Simulation summary

Formula, System, Functional, Remark, Stable charge across the gap of Si0.75Ge0.25 [e]
a Si dangling bond (backed by two Si and one Ge) with added F near the interface of HfO2/SiO2 on Si0.75Ge0.25(001) strained to Si, "0.5 Å into the Si0.75Ge0.25 from interface 1, the upper (001) face of Si0.75Ge0.25 against SiO2", HISS, one site in one model; shallow levels aren't counted; a lower structure may be missing, 0.00
near-interface Si vacancy in SiO2/Si0.75Ge0.25(001) with the Si0.75Ge0.25 strained to match Si, "3.3 Å deep in Si0.75Ge0.25 from interface 2, site coordinated by 1 Ge and 3 Si", TASK, one site in one model; shallow levels aren't counted; the defect moves or rebonds away from this site, -1